Calculated properties

HSE06-D3(BJ)//r2SCAN+rVV10 with a CCSD(T) cluster correction gives the reaction PH3(g) → PH2* + H* (dissociative adsorption) at the two atoms of one dimer (bare Si and bare Si) on otherwise H-covered Si(001)-2×1 (2.36 nm² cell) (remark: r2SCAN+rVV10 missed its lab check on barriers) an activation energy from the adsorbed state of 0.77 eV, an ETS relative to separated reactants of -0.26 eV and a reverse reaction barrier of 2.21 eV.

r2SCAN+rVV10 predicts that the etch step (*O)3SiH + HF(g) + NH3(g) → (*O)2SiHF + *OH + NH3(g) (HF breaking the Si-O back bond, with NH3 as the proton's relay) on α-cristobalite SiO2(101) with 4.9 Si-H per nm² (1.63 nm² cell) (remark: this method missed its lab check on barriers; a higher saddle may lie on the way; the saddle covers only a later part of the step) has an activation energy from the adsorbed state of 0.46 eV and a TS energy relative to isolated reactants of -0.52 eV.